Relaxed structures from a DFT study of the gas-phase oxidative addition Ir(acac)(CO)2 + NH3 → IrH(acac)(NH2)(CO)2; acac: acetylacetonate

They can include metastable forms and fragments. Learned potentials proposed many of the starting structures.

A free molecule (7 C, 10 H, 1 Ir, 1 N and 4 O atoms, singlet), relaxed in ωB97X-D3(BJ):
23
pbc="F F F"
Ir 1.504 0.627 0.784
C -1.885 1.368 -1.94
H -1.284 1.507 -2.852
H -2.177 2.368 -1.585
H -2.784 0.787 -2.184
C -1.027 0.7 -0.891
O -0.011 1.375 -0.535
C -1.403 -0.566 -0.407
H -2.3 -1.009 -0.839
C -0.746 -1.316 0.58
C -1.294 -2.67 0.958
H -1.323 -2.762 2.053
H -0.6 -3.436 0.579
H -2.293 -2.851 0.539
O 0.299 -0.986 1.232
C 0.849 1.512 2.375
O 0.496 2.023 3.327
C 2.744 1.942 0.355
O 3.525 2.719 0.066
H 2.623 -0.066 1.65
N 2.064 -0.489 -0.819
H 3.017 -0.832 -0.769
H 2.004 0.054 -1.676

A free molecule (7 C, 10 H, 1 Ir, 1 N and 4 O atoms, singlet), relaxed in ωB97X-D3(BJ):
23
pbc="F F F"
Ir 0.149 1.298 -1.25
C 0.683 -2.949 -0.181
H 0.006 -3.347 -0.953
H 1.713 -3.103 -0.538
H 0.533 -3.502 0.756
C 0.431 -1.467 -0.028
O 0.601 -0.792 -1.09
C 0.05 -0.967 1.231
H -0.07 -1.695 2.032
C -0.179 0.377 1.564
C -0.586 0.723 2.975
H 0.052 1.537 3.35
H -1.621 1.099 2.95
H -0.53 -0.138 3.654
O -0.075 1.39 0.798
C 0.17 1.318 -3.108
O 0.14 1.33 -4.247
C 1.969 1.92 -1.044
O 3.028 2.318 -0.934
H -0.341 2.794 -1.296
N -1.785 0.675 -1.236
H -2.438 1.35 -1.617
H -1.897 -0.17 -1.789
